Simulation summary

At the CHGNet 0.3.0 (machine-learned potential) level, the (001) face of gallium niobate (GaNbO₄) (space group C2/m, no. 12) (6.3 Å film) shows a surface energy of 0.4 J m-2.
At the CHGNet 0.3.0 (machine-learned potential) level, CrSi2-type niobium digermanide(0001) (9.1 Å film) shows a surface energy of 0.7 J m-2.
At the GGA-PBE level, the (001) surface of MnP-type NiSi (space group Pnma) (8.3 Å film) (remark: doubtful: it includes the strain energy of another functional's geometry) shows a surface energy of 1.9 J m-2.
At the PET-OMAD-S (machine-learned potential) level, AuGe₄K₃(100) (space group Pmmn, no. 59) (16.4 Å film) shows a surface energy of 0.3 J m-2.
At the PET-OMAD-S (machine-learned potential) level, the (101) surface of TiV4Si3 (space group I4/mcm) (8.5 Å film) shows a surface energy of 2.3 J m-2.
According to r²SCAN, CuInSSe(010) (space group Cc, no. 9) (11.9 Å film) has a surface energy of 0.4 J m-2.
At the r²SCAN level, the (001) surface of FePdSi2 (space group P21) (14.0 Å film) (remark: doubtful: it includes the strain energy of another functional's geometry) shows a surface energy of 1.7 J m-2.
At the r²SCAN level, C₂HfTa(11-20) (space group R-3m, no. 166) (4.8 Å film) (remark: doubtful: it includes the strain energy of another functional's geometry) shows a surface energy of 3.9 J m-2.
At the LDA (VWN) level, L12 Fe₃Pt(111) (space group Pm-3m, no. 221) (8.6 Å film) (remark: doubtful: it includes the strain energy of another functional's geometry) shows a surface energy of 2.5 J m-2.
According to MACE-MPA-0 (machine-learned potential), HfO₆SnSr₂(100) (space group I4/m, no. 87) (11.5 Å film) has a surface energy of 1.2 J m-2.
According to PET-OMat-S (machine-learned potential), CHf₂N₂Ti(110) (space group I4/mmm, no. 139) (8.9 Å film) has a surface energy of 1.3 J m-2.
According to PW91, MoPb₂(0001) (space group P6₂22, no. 180) (12.6 Å film) (remark: doubtful: it includes the strain energy of another functional's geometry) has a surface energy of 0.5 J m-2.
At the GGA-PBEsol level, K₂O₇Pb₂Si₂(10-10) (space group P-3, no. 147) (14.9 Å film) (remark: doubtful: it includes the strain energy of another functional's geometry) shows a surface energy of 0.5 J m-2.
According to GGA-PBE, trigonal tellurium(0001) (space group P3₁21, no. 152) (13.9 Å film) has a surface energy of 0.5 J m-2.
At the MACE-MPA-0+D3(BJ) (machine-learned potential) level, ordered TaAs₁.₅P₀.₅(010) (space group Cm, no. 8) (5.0 Å film) shows a surface energy of 2.1 J m-2.
At the GGA-PBEsol level, Al₄PdZn(11-20) (space group R-3m, no. 166) (8.3 Å film) shows a surface energy of 1.3 J m-2.
At the CHGNet 0.3.0 (machine-learned potential) level, O₅Ti₄(100) (space group I4/m, no. 87) (9.9 Å film) shows a surface energy of 0.5 J m-2.
At the SevenNet-l3i5 (machine-learned potential) level, Ga₄GeS₈(110) (space group C2/m, no. 12) (7.0 Å film) (remark: doubtful: the cells may differ in a second way, such as a distortion that only some of them made, so their differences needn't come from the stated change) shows a surface energy of 0.0 J m-2.
At the PET-OMAD-S (machine-learned potential) level, the (001) surface of PtSn4 (space group Ccce) (9.8 Å film) shows a surface energy of 0.8 J m-2.
At the revPBE level, the (11-20) surface of MgZnO2 (space group P3m1) (9.9 Å film) (remark: doubtful: it includes the strain energy of another functional's geometry) shows a surface energy of 1.0 J m-2.
According to GGA-PBEsol, the (11-20) surface of NiAs-type TiAs (space group P63/mmc) (3.6 Å film) has a surface energy of 1.1 J m-2.
According to SevenNet-0 (machine-learned potential), the (11-20) surface of Ta2BP (space group R-3m) (10.0 Å film) has a surface energy of 2.4 J m-2.
According to GGA-PBE, alpha-quartz germanium dioxide(0001) (9.5 Å film) (remark: doubtful: it includes the strain energy of another functional's geometry) has a surface energy of 0.7 J m-2.
At the MS2 level, the (010) surface of GeSiO4 (space group Cmmm) (6.1 Å film) (remark: doubtful: it includes the strain energy of another functional's geometry) shows a surface energy of 0.9 J m-2.